DFT-PBE run on TiNb₂TaC₄ in P2/m, No. 10, +2.4% biaxial (100) strain at constant perpendicular cell length finished: DOS near EF (about ±0.2 eV) = 0.365 states/eV per atom, E(ε) − E(0) = 25.51 meV/atom, direction-averaged in-plane stress σip (positive for tension) = 15.24 GPa